First-principles data

compound, space group, system, functional, remark, result
non-crystalline InGaZnO4, -, "O atom (bonded to 1 In, 1 Ga and 1 Zn at 1.87 to 2.10 Å), undefected host, quenched structure no. 2", HSE06 on r²SCAN geometries, such values missed their lab check; a learned potential made the glass, ¹⁷O NMR quadrupolar coupling parameter C_Q 3.63 MHz
an O vacancy in amorphous Ga-Zn oxide (Ga:Zn = 2:1), -, "168-atom sample no. 5, Fermi level at the conduction band minimum, against ½O2", HISS, a learned potential made the glass; not checked against measurements, minimum formation energy among the sites for charge +2 4.26 eV
reaction MoO2(acac)2* → MoO2(acac)* + acac* on Mo(321), -, acac: acetylacetonate, optB88-vdW//rev-vdW-DF2, this method puts whole depositions too far uphill, ΔE of reaction with adsorbates at infinite separation -2.14 eV
the gas-phase ion-pair formation e⁻ + Si(SiH3)Cl3 → Si(SiH3)Cl2⁺ + Cl⁻ + e⁻, -, -, r²SCAN-D4//ωB97X-D3(BJ), not checked against measurements, thermochemical onset at 0 K 8.31 eV
Ir thermal ALD on Ir(111) with Ir(C2H4)2(acac) as precursor and CH3CH2OH as co-reactant, -, "doses: 10 Pa for 2 s then 100 Pa for 10 s, with 5 s purges, acac: acetylacetonate", a mean-field microkinetic model on rev-vdW-DF2 (worse than guessing on published processes), "this model missed its lab check; the model has no sink for the precursor's carbon, so any that stays limits growth; no growth of Ir, with solid C favoured; that may be false, as this functional puts deposition too far uphill", net Ir deposition per ALD cycle at 200 °C 0.00 atoms/nm²; net Ir deposition per ALD cycle at 300 °C 0.073 atoms/nm²
monoclinic HfO2, "P2_1/c, #14", "point defect F_i, q = -1, point group C1", HSE06 at r²SCAN's lattice, -, shortest F–Hf bond length at the defect 2.125 Å
quartz (O2Si), "P3_221, #154", "H_i–C_Si center, net charge -1 e", r2SCAN, such values missed their lab check, "initial-state O 1s ΔBE referenced to the defect-free host (1 atom, distance to defect center 3.3 Å, algebraic minimum over 2 nonequivalent sites at that distance) -1.29 eV; initial-state O 1s core-level shift (CLS, binding-energy scale) from pristine bulk for one atom in the shell 3.3 Å from the defect center, higher in value of the shell's 2 site classes -0.79 eV; initial-state O 1s core-level binding energy shift relative to the pristine crystal for an atom 3.4 Å from the defect center -0.63 eV; initial-state O 1s core-level binding energy shift relative to the pristine crystal for an atom 3.5 Å from the defect center -0.54 eV; initial-state O 1s core-level binding energy shift relative to the pristine crystal for an atom 3.6 Å from the defect center -0.77 eV; initial-state O 1s core-level binding energy shift relative to the pristine crystal for an atom 3.8 Å from the defect center -0.70 eV"
O_i point defect near the interface of a-Al2O3 on a-InGa3Zn2O8, -, "depth of 2.9 Å in amorphous Al2O3 from interface 2, 4 Al neighbor(s) in charge state +2, 3 Al neighbor(s) in charge state -2", HISS, one site in one model; a metastable level in HSE06; the defect moves or rebonds away from this site; the same calculation in HSE06 missed its lab check, Fermi level above the amorphous InGa3Zn2O8 VBM at which charge states +2 and +1 have equal formation energy 1.66 eV
fluorite-type PtGa2, Fm-3m, -, HSE06, not checked against measurements, "S_F, summed over both spins 37.7 Å⁻²; average Fermi velocity 13.4 ×10⁵ m/s; electronic density of states at the Fermi energy, N(E_F) 0.316 states/(eV atom)"
HfO4Zr, "Pc, #7", "point defect N_i, atomically ordered alloy, global-minimum geometry for each charge state q", HSE06, the same atoms are lower as another defect; not checked against measurements, "V_rel (q = -3, E_F = VBM) 12.3 Å^3; ΔV_rel (q = -3, E_F = E_C) 7.1 Å^3; dΔE_f/dε for (001) in-plane biaxial strain (positive in tension), q = -3, ε_F = 0 at the VBM -105 meV/%; ∂E_form/∂ε for [100] uniaxial loading with free lateral relaxation, tensile strain positive, charge -3, Fermi energy at the VBM 14 meV/%"
the gas-phase dissociative ionization e⁻ + ZnEt(NHMe) → Zn(NHMe)⁺ + C2H5 + 2 e⁻, -, -, r²SCAN-D4//ωB97X-D3(BJ), not checked against measurements; a ground state's spin is unsure, thermochemical onset at 0 K 10.39 eV
O-loss channel forming PO(OH)⁻ in DEA to gaseous PO2(OH), -, -, B2GP-PLYP-D3(BJ)//ωB97X-D3(BJ), not checked against measurements, thermochemical onset at 0 K 4.59 eV
wurtzite GaN, "P6_3mc, #186", "point defect Ni_Ga, μ_tot(q = 0) = 3 μB, μ_tot(q = -1) = 2 μB", HISS, such values missed their lab check, "Franck–Condon relaxation energy in charge state 0 after a vertical transition from charge state -1 0.60 eV; Huang–Rhys factor on the q = 0 potential energy surface, starting from the q = -1 structure 9.1; energy of the effective phonon mode at charge 0, 1D configuration coordinate for the 0/-1 transition 61 meV; Franck–Condon relaxation energy in charge state -1 after a vertical transition from charge state 0 0.62 eV; Huang–Rhys factor on the q = -1 potential energy surface, starting from the q = 0 structure 9.6; energy of the effective phonon mode at charge -1, 1D configuration coordinate for the 0/-1 transition 59 meV"
amorphous Si3N4 with NH2 and NH (rearranged configuration), -, "recoil ejection of H from the surface, 1.16 nm² slab at 0 K, outermost H launched along the outward normal, 1 bond to substrate N", r2SCAN, a learned potential made the glass, r(H–N) of the bond to the substrate prior to the kick 1.01 Å; initial Bader charge of the H recoil atom 0.44 e; mean Bader charge on the bonded N neighbors before the kick -1.63 e
"amorphous multicomponent oxide with In, Ga and Zn cations in a mole ratio of 10:1:1", -, "In atom (bonded to 5 O at 2.03 to 2.24 Å), undefected host, quenched structure no. 2", r2SCAN, "such values missed their lab check, which had only other elements; a learned potential made the glass", ¹¹⁵In nuclear quadrupole coupling constant (C_Q) -252 MHz; quadrupolar asymmetry parameter η_Q 0.38
perovskite SrTiO3 with 1 In and 1 Ta both substituting for Ti per 4 formula units, -, "stress-free P1 cell, most stable ordering found, pseudocubic frame with a ≤ b ≤ c, single-domain state at 0 K, strain held fixed", r²SCAN+rVV10 with PBEsol's Born charges and ε∞, "this method missed its lab check; the cell is polar, so this may be a frozen ferroelectric's response; omits the quantum motion that keeps real SrTiO3 non-polar", "ε_r along c between E = −1 and +1 MV/cm 70.6; polarization change ΔP from 0 to 1 MV/cm along the stiffer of the ±c directions 5.93 μC/cm²; U_stored (1 MV/cm, E ∥ c, stiffer polarity) 2.82 J/cm³; P(1 MV/cm) − P(0) along c in the softer sense 6.40 μC/cm²; stored energy density at 1 MV/cm along c (softer field polarity) 3.08 J/cm³"
alpha-Al2O3, -, "point defect Cu_i, charge +2, spin 1/2, about Ci symmetry, nucleus: O with 4 Al at 1.84 to 2.00 Å, 4.61 Å from the atom with the most spin, mean of 4 alike", DD-PBE0 on HSE06 geometries, -, ¹⁷O hyperfine coupling (A_xx + A_yy + A_zz)/3 -0.90 MHz; anisotropic ¹⁷O hyperfine coupling constant b (A∥ = a + 2b) -0.42 MHz; quadrupolar coupling constant χ of oxygen-17 2.43 MHz; net spin within the atom's Voronoi cell 0.002 electrons
"cleavage of hydrogen from surface-bound CH2OH, with CHOH and H both staying adsorbed, on NiSi2(111) terminated by silicon", -, -, optB88-vdW//rev-vdW-DF2, not checked against measurements, ΔE of reaction with adsorbates at infinite separation 0.84 eV
"dimerized Si(100) (2×1) fully covered by OH/H pairs, one per dimer, with the OH groups in line along one side of the row", -, "C atom (bonded to 3 H and C; one of 3 alike) of intact adsorbed AlEt3, adsorption density 0.85 nm⁻²", r²SCAN ΔSCF on r²SCAN+rVV10 geometries, "its lab check passed, but had no case like this", BE(C 1s) relative to E_vac of the surface prior to adsorption (single-line experimental calibration) 288.58 eV
AlN(0001) with 75% NH2 and 25% NH3 on the top-layer Al sites, -, "surface N atom (bonded to 2 H and Al, and to Al of the adsorbate; donating an H bond to N; level with the adsorbate-free surface's top heavy atom; one of 3 alike) beside intact adsorbed AlCl3, adsorption density 1.00 nm⁻²", r²SCAN ΔSCF on r²SCAN+rVV10 geometries, "its lab check passed, but had no case like this; the slab has an unscreened polarization field; the slab's own field lowers the top's lines by roughly 0.55 eV against the substrate's", BE(N 1s) relative to E_vac of the surface prior to adsorption (single-line experimental calibration) 401.95 eV; nitrogen 1s core-electron binding energy shift (ΔCEBE) from the same level in the substrate 1.25 eV; initial-state contribution to the substrate-referenced nitrogen 1s binding-energy shift 0.28 eV
AlCl3 adsorbed on the clean Cu(100) surface, -, "molecular adsorption, coverage 0.99 nm⁻²", r²SCAN+rVV10, this method missed its lab check, "adsorption energy per half Al2Cl6 molecule consumed, free Al2Cl6 as reference -1.19 eV"
HfI2* + H* → HfI* + HI* on the Si-terminated HfSi(210) surface (b < c < a), -, -, harmonic transition-state theory on RPBE//rev-vdW-DF2, "the saddle is only one stage's, and another may be higher; DFT didn't follow the whole path", "log10 of the forward rate constant in s⁻¹ at 200 °C, per site at unit coverages -15.1; log10 of the forward rate constant in s⁻¹ at 300 °C, per site at unit coverages -10.2; log10 of the forward rate constant in s⁻¹ at 400 °C, per site at unit coverages -6.7; log10 of the reverse rate coefficient in s⁻¹ per surface site at 300 °C, for unit coverages of the reacting species 8.4"
reaction Ru(MeCp)2* → Ru(cyclo[C(CH2)CHCHCHCH])(MeCp)* + H* on Ru(0001), -, -, optB88-vdW//rev-vdW-DF2, the same calculation in rev-vdW-DF2 missed its lab check, activation energy (E_a) relative to the adsorbed reactant state 0.55 eV; transition-state energy referenced to the vapour-phase reactant -0.72 eV
gas-phase dissociative ionization e⁻ + Ta(NtBu)F3 → TaF3⁺ + NtBu + 2 e⁻, -, -, r²SCAN-D4//ωB97X-D3(BJ), not checked against measurements, thermochemical onset at 0 K 13.90 eV